Calculations on Sc8C4N [R-3m] with r²SCAN yield a B0 of 111 GPa.

With r²SCAN, we obtain for the LiSr4B3N6 (211) surface [Im-3m] an ionization potential of 3.79 eV.

With r²SCAN, we obtain for shandite-type Ni3Sn2S2 [R-3m] a G of 40 GPa and an elastic modulus of 104 GPa.

Calculations on the Yb2Zn17 (0001) surface [R-3m] with r²SCAN (remark: on the YbZn3 side of (0001), next to Yb and Zn) yield a r2SCAN final-state (FS) energy of CH4 split into neighbouring adsorbates of 0.06 eV.

Calculations on the PuMnAl2 (112) surface [Cmcm] with r²SCAN yield a meta-GGA (r2SCAN) adsorption energy for *F of -1.487 eV.

With r²SCAN, we obtain for LiCu7P16 [P1] (no spin) a formation energy of -0.20 eV per atom.

Calculations on BiNbO4 [Pnna] with DD-RSH-CAM with spin-orbit coupling yield a calculated bandgap difference (lowest direct − fundamental, DD-RSH-CAM) of 0.02 eV.

Calculations on La2SiO4Se [Pbcm] with r²SCAN yield a r2SCAN high-frequency relative permittivity of 4.85.

Calculations on L-SbOF [Pnma] with G₀W₀@r2SCAN, before the exciton yield a calculated G₀W₀ quasiparticle gap (excitonic effects neglected) of 5.22 eV.

With HSE06, we obtain for BaZnOTe [Cmcm] a calculated band gap Eg of 2.49 eV.

With LDA, we obtain for the O interstitial (O_i) in MgSi [P2_1/m] an Eb of one added O atom of 4.57 eV, a ΔV on adding one O atom of 6.5 Å3 and a change in total cell magnetisation on addition of one oxygen atom of 0.00 Bohr magnetons.

With r²SCAN, we obtain for Ti3W2MoB4 [Amm2] a formation energy of -0.68 eV per atom.